Calculated properties

Crystal; Space group; Case; expt.; Method; Result
In2ZrSe3; P21/m; -; -; DD-r²SCANH with spin-orbit coupling; computed bandgap energy 0.7 eV
CaZn2F6; C2/m; element: F; -; r²SCAN, harmonic; "softest optical mode frequency at the Γ point (r2SCAN, negative for an unstable mode) 77 cm^-1; r2SCAN maximum zone-center phonon frequency without the nonanalytic correction 491 cm^-1; DFT (r2SCAN) frequency of the lowest-lying period-doubling lattice mode (imaginary taken as negative) -52 cm^-1; r²SCAN minimum phonon frequency (negative if imaginary, otherwise set to 0) -52 cm^-1; maximum phonon energy ħω_max (r²SCAN) 524 cm^-1"
FeSbO4; Cmmm; gap: own, wavelength: 365, period: 100, width: 30, height: 150; -; Meep, on r²SCAN+U; "365 nm extinction ratio as a wire-grid polarizer 7.2 dB; transmission of the wire grid at 365 nm 83 %"
Cu3Ga3SnSe8; P-4; -; -; r²SCAN, harmonic; "softest optical mode frequency at the Γ point (r2SCAN, negative for an unstable mode) 56 cm^-1; r2SCAN maximum zone-center phonon frequency without the nonanalytic correction 251 cm^-1; DFT (r2SCAN) frequency of the lowest-lying period-doubling lattice mode (imaginary taken as negative) 33 cm^-1; r²SCAN minimum phonon frequency (negative if imaginary, otherwise set to 0) 0 cm^-1; maximum phonon energy ħω_max (r²SCAN) 258 cm^-1; avg. phonon freq. (DFT, r2SCAN) 151 cm^-1"
ScZr3; Pm-3m; -; -; PBEsol; "G 37 GPa; modulus of elasticity 97 GPa"
Mg2Mn3O8; R-3m; -; -; r²SCAN+U; net spin moment 0.7 μB/atom
orthorhombic Bi2WO6; Pca21; -; density 9.5 g/cm³; PBEsol; D_calc 9.44 g cm⁻³
hexagonal MnPtGa; P63/mmc; -; -; r2SCAN; ΔE_f -0.7 eV atom⁻¹
La3InS6; R-3; -; -; r2SCAN; electronic part of the relative permittivity at the r²SCAN level 5.74
Sc6SbSe4; C2/m; -; -; r2SCAN; K_0 73 GPa
FeZn7; Fm-3m; -; -; r2SCAN; cell volume per atom 14 Å^3/atom
KBa4Bi3O; I4/mcm; -; -; r²SCANh, of the electrons alone, at long wavelengths; "birefringence magnitude 0.020; refractive index (RI) 2.708"